Al5InSb6 in P31m | PBE+D4 (remark: doubtful: it includes the strain energy of another functional's geometry) | E_form: -0.06 eV/atom